aqueous equilibrium [Hf(OH)2(H2O)6]²⁺ + HSO4⁻ + H⁺ ⇌ [Hf(SO4)(H2O)7]²⁺ + H2O, ligand, in any protonation state: sulfate | ωB97M-V/SMD//B3LYP-D4 with 12 explicit outer waters plus a DLPNO-CCSD(T) correction found without them (remark: not checked against measurements, and ωB97M-V/SMD's mean absolute error on binding constants is 1.8 log units) | log Keq at 25 °C 9.1
formation of [TiO(C4H6O6)(H2O)4]²⁺ from [TiO(H2O)5]²⁺ and C4H6O6 in aqueous solution with release of H2O, ligand, in any protonation state: L-tartrate | PBE0-D3(BJ)/SMD//B3LYP-D4 with no outer waters (remark: not checked against measurements, and ωB97M-V/SMD's mean absolute error on binding constants is 8.1 log units) | log Keq at 25 °C -2.1
reaction of [TaO(OH)3(H2O)2] with C10H16N2O8 in water to give [Ta(C10H12N2O8)(OH)(H2O)] and 4 H2O, ligand, in any protonation state: ethylenediaminetetraacetate | ωB97M-V/SMD//B3LYP-D4 with no outer waters (remark: not checked against measurements, and ωB97M-V/SMD's mean absolute error on binding constants is 8.1 log units) | log Keq at 25 °C 20.7 | ΔrG° at 25 °C -118.3 kJ mol⁻¹
substitution step from [NbO(OH)3(H2O)2] + H2O2 to [NbO(O2)(OH)(H2O)3] + H2O in water, ligand, in any protonation state: peroxide | PBE0-D3(BJ)/SMD//B3LYP-D4 with no outer waters (remark: not checked against measurements, and ωB97M-V/SMD's mean absolute error on binding constants is 8.1 log units) | log Keq at 25 °C 2.8